Calculated properties

DFT (PBEsol) predicts that LaAg3Al in Cm, no. 8 has an average distance from the Al site to its 5 nearest neighbors of 2.701 angstrom.